Formula  Case  Functional  Remark  Result
organosilicate glass (SiCOH) with CH3/Si = 2/3 (Si27C18O45H54 model)  reaction Si-O + CH3OH → Si-OCH3 + H-O of one molecule with one Si-O bond, product of attack on a representative 1.62 Å Si–O bond, attacked Si initially coordinated by 4 O, leaving O by 2 Si at 139° to that bond  r²SCAN+rVV10  the glass is a bond-switching model  Bader charge of the attacked Si 3.26 e; Bader charge of the leaving O -1.50 e; Bader charge of the molecule's O -1.40 e; Bader charge of the transferred H 0.67 e
amorphous SiBCN with 8% H (modelled as Si28B24N54C8H10)  reaction Si-N + H2 → Si-H + H-N of one molecule with one Si-N bond, at one 1.75 Å bond picked as typical, with the attacked Si bonded to 4 N, and the leaving N to 1 B and 2 Si at angles of 109° and 129° to the bond, in the product  r²SCAN+rVV10  the glass is a bond-switching model; other bonds change too; the attacked bond doesn't fully break  Bader charge of the attacked Si 3.07 e; Bader charge of the leaving N -1.96 e; Bader charge of the molecule's attacking H -0.71 e; Bader charge of the transferred H 0.45 e